wz-GaN with a cation-site Er concentration of 4.17% (zero stress, single Ga46Er2N48 SQS, monodomain state) was studied in PBEsol (remark: the same calculation in r2SCAN+rVV10 missed its lab check), where its piezoelectric constant d33 equals 3.4 pm/V, its piezoelectric constant d31 equals -1.7 pm/V, its piezoelectric constant d15 equals -3.5 pm/V and its piezoelectric constant d33,f of a clamped film (along c) equals 2.42 pm/V.

Within r2SCAN, wurtzite GaN:Zr with 12.5% cation-site substitution and 4.17% of cation sites vacant for charge compensation (zero stress, single Ga40Zr6N48 SQS, monodomain state) (remark: the same calculation in r2SCAN+rVV10 missed its lab check) is found to have a piezoelectric constant d33 of 6.7 pm/V, a piezoelectric constant d31 of -2.4 pm/V, a piezoelectric constant d15 of -2.9 pm/V and a piezoelectric constant d33,f of a clamped film (along c) of 5.00 pm/V.

orthorhombic Pca2_1 ZrO2:Ce with Ce on 12.5% of cation sites and the dopants put into adjacent cation planes in turn, the planes normal to the polar phase's c axis (no applied stress, Zr28Ce4O64 model cell, single-domain crystal, axis convention: 1 the longest axis, 3 parallel to P on the fluorite-referenced branch) was studied in PBEsol (remark: not checked against measurements), where its piezoelectric constant d33 equals -3.0 pm/V, its piezoelectric constant d31 equals -0.8 pm/V, its piezoelectric constant d32 equals -3.8 pm/V, its piezoelectric constant d15 equals -1.5 pm/V, its piezoelectric constant d24 equals 9.9 pm/V and its piezoelectric constant d33,f of a clamped film (along c) equals -4.62 pm/V.

wurtzite Zn0.67Mg0.33O:Ce with 4.17% cation-site substitution and 4.17% of cation sites vacant for charge compensation (zero stress, single Zn28Mg16Ce2O48 SQS, monodomain state) was studied in r2SCAN (remark: the same calculation in r2SCAN+rVV10 missed its lab check), where its piezoelectric constant d33 equals 20.3 pm/V, its piezoelectric constant d31 equals -8.2 pm/V, its piezoelectric constant d15 equals -8.7 pm/V and its piezoelectric constant d33,f of a clamped film (along c) equals 10.02 pm/V.

Within r²SCAN+rVV10, polar orthorhombic ZrO2 with both Sn substitution (3.12% of cation sites) and uncompensated O-site vacancies (3.12% of O sites) (stress-free, one Zr31SnO62 SQS, monodomain, 1 = long axis, 3 = polarization direction with fluorite as the nonpolar reference) (remark: not checked against measurements) is found to have a piezoelectric constant d33 of -3.2 pm/V, a piezoelectric constant d31 of -3.0 pm/V, a piezoelectric constant d32 of -4.3 pm/V, a piezoelectric constant d15 of -4.5 pm/V, a piezoelectric constant d24 of 8.8 pm/V and a piezoelectric constant d33,f of a clamped film (along c) of -5.44 pm/V.

Within r2SCAN, wz-Al0.67Sc0.33N with a cation-site Lu concentration of 8.33% (zero stress, single Al28Sc16Lu4N48 SQS, monodomain state) (remark: the same calculation in r2SCAN+rVV10 missed its lab check) is found to have a piezoelectric constant d33 of 26.3 pm/V, a piezoelectric constant d31 of -9.7 pm/V, a piezoelectric constant d15 of -2.3 pm/V and a piezoelectric constant d33,f of a clamped film (along c) of 13.17 pm/V.

Within r²SCAN+rVV10, wurtzite-type AlN substituted with zinc on 18.8% of the cation sites and compensating nitrogen vacancies on 6.25% of the nitrogen sites (zero stress, single Al39Zn9N45 SQS, monodomain state) (remark: this method missed its lab check) is found to have a piezoelectric constant d33 of 6.3 pm/V, a piezoelectric constant d31 of -2.5 pm/V, a piezoelectric constant d15 of -3.2 pm/V and a piezoelectric constant d33,f of a clamped film (along c) of 4.61 pm/V.

Within r²SCAN+rVV10, Mg/Ge co-substituted wurtzite AlN with cation-site fractions of 25% Mg and 25% Ge (zero stress, single Al24Mg12Ge12N48 SQS, monodomain state) (remark: this method missed its lab check) is found to have a piezoelectric constant d33 of 5.3 pm/V, a piezoelectric constant d31 of -2.3 pm/V, a piezoelectric constant d15 of -3.2 pm/V and a piezoelectric constant d33,f of a clamped film (along c) of 3.90 pm/V.

Within r²SCAN+rVV10, polar o-HfO2 with 18.8% of the cations replaced by Er and 4.69% of the O sites left vacant as compensation (stress-free, one Hf26Er6O61 SQS, monodomain, 1 = long axis, 3 = polarization direction with fluorite as the nonpolar reference) (remark: not checked against measurements; the polar phase is strongly distorted; functionals disagree widely) is found to have a piezoelectric constant d33 of -1.0 pm/V and a piezoelectric constant d33,f of a clamped film (along c) of -0.06 pm/V.

Within r2SCAN, wurtzite Al0.67Sc0.33N with Lu on 2.08% of the cation sites (stress-free, one quasi-random Al31Sc16LuN48 cell, single domain) (remark: the same calculation in r2SCAN+rVV10 missed its lab check) is found to have a piezoelectric constant d33 of 22.0 pm/V, a piezoelectric constant d31 of -7.9 pm/V, a piezoelectric constant d15 of -2.2 pm/V and a piezoelectric constant d33,f of a clamped film (along c) of 11.84 pm/V.

Within PBEsol, Na/Al co-substituted wurtzite ZnO with cation-site fractions of 16.7% Na and 16.7% Al (zero stress, single Zn32Na8Al8O48 SQS, monodomain state) (remark: the same calculation in r2SCAN+rVV10 missed its lab check; the gap is narrow, which makes responses unsure) is found to have a piezoelectric constant d33 of 13.5 pm/V, a piezoelectric constant d31 of -6.3 pm/V, a piezoelectric constant d15 of -11.9 pm/V and a piezoelectric constant d33,f of a clamped film (along c) of 6.91 pm/V.

La,Si-codoped polar orthorhombic (Pca2_1) ZrO2 with La on 6.25% and Si on 3.12% of the cation sites and compensating vacancies on 1.56% of the O sites (stress-free, one Zr29La2SiO63 SQS, monodomain, 1 = long axis, 3 = polarization direction with fluorite as the nonpolar reference) was studied in r²SCAN+rVV10 (remark: not checked against measurements; uncertain, as one strain is very soft), where its piezoelectric constant d33 equals -17.8 pm/V, its piezoelectric constant d31 equals -16.8 pm/V, its piezoelectric constant d32 equals -39.2 pm/V, its piezoelectric constant d15 equals 191.9 pm/V and its piezoelectric constant d24 equals 189.7 pm/V.

polar o-Hf0.5Zr0.5O2 with 12.5% of the cations replaced by Sm and 3.12% of the O sites left vacant as compensation (stress-free, one Hf14Zr14Sm4O62 SQS, monodomain, 1 = long axis, 3 = polarization direction with fluorite as the nonpolar reference) was studied in PBEsol (remark: not checked against measurements; the polar phase is strongly distorted; functionals disagree widely), where its piezoelectric constant d33 equals 1.1 pm/V and its piezoelectric constant d33,f of a clamped film (along c) equals 0.82 pm/V.

wurtzite-type Zn0.67Mg0.33O substituted with lithium on 4.17% of the cation sites and compensating oxygen vacancies on 2.08% of the oxygen sites (zero stress, single Zn30Mg16Li2O47 SQS, monodomain state) was studied in r2SCAN (remark: the same calculation in r2SCAN+rVV10 missed its lab check), where its piezoelectric constant d33 equals 16.1 pm/V, its piezoelectric constant d31 equals -7.2 pm/V, its piezoelectric constant d15 equals -10.4 pm/V and its piezoelectric constant d33,f of a clamped film (along c) equals 8.14 pm/V.

the polar o-phase of ZrO2 (space group Pca2_1) doped with Mo at 6.25% of cation sites and charge-balanced by vacancies on 3.12% of cation sites (stress-free, one Zr29Mo2O64 SQS, monodomain, 1 = long axis, 3 = polarization direction with fluorite as the nonpolar reference) was studied in LDA (remark: not checked against measurements), where its piezoelectric constant d33 equals -3.7 pm/V, its piezoelectric constant d31 equals -2.4 pm/V, its piezoelectric constant d32 equals -2.2 pm/V, its piezoelectric constant d15 equals -2.6 pm/V, its piezoelectric constant d24 equals 8.4 pm/V and its piezoelectric constant d33,f of a clamped film (along c) equals -5.29 pm/V.

Y-doped polar orthorhombic (Pca2_1) HfO2 with Y on 6.25% of cation sites, compensating vacancies on 1.56% and uncompensated vacancies on 1.56% of the O sites (stress-free, one Hf30Y2O62 SQS, monodomain, 1 = long axis, 3 = polarization direction with fluorite as the nonpolar reference) was studied in LDA (remark: not checked against measurements), where its piezoelectric constant d33 equals -3.1 pm/V, its piezoelectric constant d31 equals -0.5 pm/V, its piezoelectric constant d32 equals -1.9 pm/V, its piezoelectric constant d15 equals -1.0 pm/V, its piezoelectric constant d24 equals 8.4 pm/V and its piezoelectric constant d33,f of a clamped film (along c) equals -3.99 pm/V.

Within r2SCAN, wurtzite Al0.75Sc0.25N with La on 12.5% of the cation sites (stress-free, one quasi-random Al30Sc12La6N48 cell, single domain) (remark: the same calculation in r2SCAN+rVV10 missed its lab check) is found to have a piezoelectric constant d33 of 17.2 pm/V, a piezoelectric constant d31 of -7.2 pm/V, a piezoelectric constant d15 of -5.6 pm/V and a piezoelectric constant d33,f of a clamped film (along c) of 9.79 pm/V.

polar o-ZrO2 with 12.5% of the cations replaced by In and 3.12% of the O sites left vacant as compensation (stress-free, one Zr28In4O62 SQS, monodomain, 1 = long axis, 3 = polarization direction with fluorite as the nonpolar reference) was studied in PBEsol (remark: not checked against measurements), where its piezoelectric constant d33 equals -2.2 pm/V, its piezoelectric constant d31 equals -2.7 pm/V, its piezoelectric constant d32 equals -2.5 pm/V, its piezoelectric constant d15 equals -2.3 pm/V, its piezoelectric constant d24 equals 10.1 pm/V and its piezoelectric constant d33,f of a clamped film (along c) equals -3.87 pm/V.

Within r2SCAN, polar o-ZrO2 with 12.5% of the cations replaced by Y and 3.12% of the O sites left vacant as compensation (stress-free, one Zr28Y4O62 SQS, monodomain, 1 = long axis, 3 = polarization direction with fluorite as the nonpolar reference) (remark: not checked against measurements; a more distorted form of the stress-free polar phase is lower) is found to have a piezoelectric constant d33 of -1.2 pm/V, a piezoelectric constant d31 of -0.2 pm/V, a piezoelectric constant d32 of -2.8 pm/V, a piezoelectric constant d15 of -0.3 pm/V, a piezoelectric constant d24 of 11.0 pm/V and a piezoelectric constant d33,f of a clamped film (along c) of -2.22 pm/V.

Within PBEsol, Y,Si-codoped polar orthorhombic (Pca2_1) HfO2 with Y on 12.5% and Si on 6.25% of the cation sites and compensating vacancies on 3.12% of the O sites (stress-free, one Hf26Y4Si2O62 SQS, monodomain, 1 = long axis, 3 = polarization direction with fluorite as the nonpolar reference) (remark: not checked against measurements; the polar phase is strongly distorted; functionals disagree widely) is found to have a piezoelectric constant d33 of -3.0 pm/V and a piezoelectric constant d33,f of a clamped film (along c) of -5.36 pm/V.

Within HSE06, wurtzite ZnO with La on 4.17% of the cation sites and compensating vacancies on 2.08% of the cation sites (stress-free, one quasi-random Zn45La2O48 cell, single domain) (remark: the same calculation in r2SCAN+rVV10 missed its lab check) is found to have a piezoelectric constant d33 of 10.6 pm/V, a piezoelectric constant d31 of -5.1 pm/V, a piezoelectric constant d15 of -10.8 pm/V and a piezoelectric constant d33,f of a clamped film (along c) of 5.86 pm/V.

Within HSE06, polar orthorhombic (Pca21) ZrO2 with C on 3.12% of the cation sites (stress-free, one quasi-random Zr31CO64 cell, single domain, axis 1 the long one and 3 along the polarization as counted from fluorite) (remark: not checked against measurements) is found to have a piezoelectric constant d33 of -0.8 pm/V, a piezoelectric constant d31 of -4.3 pm/V, a piezoelectric constant d32 of -2.5 pm/V, a piezoelectric constant d15 of -4.1 pm/V, a piezoelectric constant d24 of 6.4 pm/V and a piezoelectric constant d33,f of a clamped film (along c) of -2.77 pm/V.

Mg/Hf co-substituted wurtzite AlN with cation-site fractions of 16.7% Mg and 16.7% Hf (zero stress, single Al32Mg8Hf8N48 SQS, monodomain state) was studied in r2SCAN (remark: the same calculation in r2SCAN+rVV10 missed its lab check), where its piezoelectric constant d33 equals 15.4 pm/V, its piezoelectric constant d31 equals -5.5 pm/V, its piezoelectric constant d15 equals -2.7 pm/V and its piezoelectric constant d33,f of a clamped film (along c) equals 9.74 pm/V.

Within HSE06, Sc- and Mo-codoped o-ZrO2 (Pca2₁), Sc at 6.25% and Mo at 3.12% of the cation sublattice (stress-free, one Zr29Sc2MoO64 SQS, monodomain, 1 = long axis, 3 = polarization direction with fluorite as the nonpolar reference) (remark: not checked against measurements) is found to have a piezoelectric constant d33 of -2.1 pm/V, a piezoelectric constant d31 of -7.6 pm/V, a piezoelectric constant d32 of -2.7 pm/V, a piezoelectric constant d15 of -6.5 pm/V, a piezoelectric constant d24 of 6.0 pm/V and a piezoelectric constant d33,f of a clamped film (along c) of -4.39 pm/V.